Formula  Symmetry  Functional  Result
CuK2F4  Cmce  r2SCAN+U  average QTAIM atomic volume of K 19.2 Å³; average QTAIM atomic volume of Cu 8.6 Å³; average QTAIM atomic volume of F 15.0 Å³
Al2Pd8Si  C2/m  r2SCAN meta-GGA  average QTAIM atomic volume of Pd 17.6 Å³; average QTAIM atomic volume of Al 5.9 Å³; average QTAIM atomic volume of Si 9.9 Å³
Au9Mg3Ca2  C222  r2SCAN meta-GGA  average QTAIM atomic volume of Ca 13.3 Å³; average QTAIM atomic volume of Mg 5.9 Å³; average QTAIM atomic volume of Au 25.3 Å³
InTl2CsF6  R-3m  r2SCAN meta-GGA  average QTAIM atomic volume of Cs 36.8 Å³; average QTAIM atomic volume of Tl 30.6 Å³; average QTAIM atomic volume of In 11.1 Å³; average QTAIM atomic volume of F 15.9 Å³